First-principles data

Within HISS, near-interface Si dangling bond (back bonds: 2 Si, 1 O) in Al2O3 on Si(001) (0.6 Å into the Si from interface 1, the upper (001) face of Si against Al2O3, total charge 0, reaction: Si• + H2 → Si-H + H) (remark: one path at one site in one model; the released atom ends up bonded, not free; may include a change elsewhere in the stack; the same calculation in HSE06 missed its lab check) is found to have a forward barrier of 0.89 eV.
Within HSE06+D3(BJ), near-interface V_O, amorphous HfO2 on 1L WS2 (6.1 Å into the amorphous HfO2 from interface 1, total charge +1, reaction: H in the O vacancy → the vacancy + H on a nearby anion) (remark: one path at one site in one model; not checked against measurements) is found to have a forward barrier of 2.80 eV, a reverse barrier of 0.29 eV and a reaction energy (final less initial state) of 2.51 eV.
Within RPBE, a Si dangling bond backed by two C and one N near the nitrided SiO2/4H-SiC(11-20) interface (0.6 Å into the 4H-SiC from interface 2, total charge 0, reaction: Si-H + HF → Si-F + H2) (remark: one path at one site in one model; not checked against measurements) is found to have a forward barrier of 1.12 eV, a reverse barrier of 1.88 eV and a reaction energy (final less initial state) of -0.76 eV.
A Si dangling bond (backed by three Si, a centre of the Pb family) near the interface of SiO2 on Si0.75Ge0.25(110) coherently strained to Si (0.9 Å into the Si0.75Ge0.25 from interface 1, total charge +1, reaction: Si-H + H on an anion → bare Si + H2) was studied in HSE06 (remark: one path at one site in one model; this method missed its lab check), where its forward barrier equals 0.79 eV, its reverse barrier equals 0.38 eV and its reaction energy (final less initial state) equals 0.41 eV.
Within RPBE, an O vacancy near the interface of HfO2/SiO2 on Si0.75Ge0.25(001) strained to Si (0.3 Å into the Si0.75Ge0.25 from interface 1, the upper (001) face of Si0.75Ge0.25 against SiO2, total charge 0, reaction: Si-Si + H2O → Si-OH + H-Si) (remark: one path at one site in one model; not checked against measurements) is found to have a forward barrier of 3.08 eV, a reverse barrier of 1.46 eV and a reaction energy (final less initial state) of 1.62 eV.
Within r2SCAN, V_O defect in the interface region of a-SiO2 on a-InGaZnO4 (6.4 Å into the amorphous InGaZnO4 from interface 1, total charge +2, reaction: H in the O vacancy + H on a nearby anion → the vacancy + H2) (remark: one path at one site in one model; the reactants have a lower arrangement; not checked against measurements) is found to have a forward barrier of 0.91 eV and a reaction energy (final less initial state) of 0.52 eV.
Within HISS, an O vacancy near the interface of amorphous Al2O3 on amorphous InGaZn4O7 (0.2 Å into the amorphous Al2O3 from interface 1, total charge +1, reaction: H in the O vacancy → the vacancy + H on a nearby anion) (remark: one path at one site in one model; may include a change elsewhere in the stack; not checked against measurements) is found to have a forward barrier of 1.54 eV, a reverse barrier of 1.28 eV and a reaction energy (final less initial state) of 0.26 eV.
Within r2SCAN, an O vacancy near the interface of Al2O3 on Ga-terminated GaAs(001) (0.1 Å into the amorphous Al2O3 from interface 1, the upper cation-terminated (001) face of GaAs against Al2O3, total charge 0, reaction: the O vacancy + H2 → 2 H on its cations) (remark: one path at one site in one model; not checked against measurements) is found to have a forward barrier of 0.27 eV, a reverse barrier of 1.38 eV and a reaction energy (final less initial state) of -1.12 eV.
Within r2SCAN, normal Si-Si bond near the interface between Si(001) and SiO2 (0.2 Å into the amorphous SiO2 from interface 2, total charge +1, reaction: Si-H-Si → Si-Si + H on a nearby anion) (remark: one path at one site in one model; not checked against measurements) is found to have a forward barrier of 1.59 eV.
a Ga dangling bond (backed by three N) near the interface of Al2O3 on Al0.25Ga0.75N(0001) (0.9 Å into the Al0.25Ga0.75N from interface 1, the Ga face, (0001), of Al0.25Ga0.75N against Al2O3, total charge 0, reaction: Ga-H + HF → Ga-F + H2) was studied in HISS (remark: one path at one site in one model; an end point may not be fully relaxed; not checked against measurements), where its forward barrier equals 0.33 eV.
regular hafnium-oxygen bond near the interface of amorphous HfO2 on amorphous In3GaZn2O8 (1.7 Å into the amorphous HfO2 from interface 1, total charge 0, reaction: among the atoms of Hf-O + H2, a step that breaks Zn-O and H-H and forms In-H, Zn-O and O-H) was studied in RPBE (remark: one path at one site in one model; a more direct path may be much lower; not checked against measurements), where its forward barrier equals 0.41 eV and its reverse barrier equals 0.37 eV.
Within r2SCAN, regular O atom near the a-HfO2/a-InGa3Zn2O8 interface (0.7 Å into the amorphous InGa3Zn2O8 from interface 2, total charge +1, reaction: O-H → H on another O, sought towards the channel's middle) (remark: one path at one site in one model; an end point may not be fully relaxed; not checked against measurements) is found to have a forward barrier of 0.13 eV.
a Ga DB backed by three N atoms near the interface of Si3N4 with the polar faces of GaN (0.6 Å into the GaN from interface 1, the Ga face, (0001), of GaN against Si3N4, total charge 0, reaction: Ga• + H2 → Ga-H + H) was studied in HISS (remark: one path at one site in one model; the released atom ends up bonded, not free; not checked against measurements), where its forward barrier equals 0.61 eV, its reverse barrier equals 1.43 eV and its reaction energy (final less initial state) equals -0.82 eV.
regular indium-oxygen bond near the interface of amorphous HfO2 on amorphous In2O3 (1.1 Å into the amorphous In2O3 from interface 2, total charge 0, reaction: In-O + H2 → In-H + H-O) was studied in r2SCAN (remark: one path at one site in one model; an end point may not be fully relaxed; not checked against measurements), where its forward barrier equals 0.27 eV, its reverse barrier equals 0.67 eV and its reaction energy (final less initial state) equals -0.40 eV.
Within r2SCAN, a Si dangling bond back-bonded to three Si atoms near the Si2N2O/Si(001) interface (1.0 Å into the Si from interface 2, total charge +1, reaction: Si-H + H on an anion → bare Si + H2) (remark: one path at one site in one model; the H2 is bound to the site; the same calculation in HSE06 missed its lab check) is found to have a forward barrier of 0.67 eV, a reverse barrier of 0.12 eV and a reaction energy (final less initial state) of 0.55 eV.
regular zinc-oxygen bond near the interface of amorphous Al2O3 on amorphous InGa3Zn2O8 (1.6 Å into the amorphous InGa3Zn2O8 from interface 1, total charge 0, reaction: Zn-O + H2O → Zn-OH + H-O) was studied in HSE06 (remark: one path at one site in one model; the bonds that change differ from those named; not checked against measurements), where its forward barrier equals 0.83 eV, its reverse barrier equals 0.48 eV and its reaction energy (final less initial state) equals 0.35 eV.